Computed values

## vacant In site near the boundary between non-crystalline HfO₂ and non-crystalline In₃GaZn₂O₈, distance from interface 1 into the amorphous In₃GaZn₂O₈: 3.2 Å
HISS results
remark: one site in one model; a metastable level in HSE06; the glass itself may hold the carrier; the same calculation in HSE06 missed its lab check
defect level (-1/-2) above EV of a-In₃GaZn₂O₈: 2.72 eV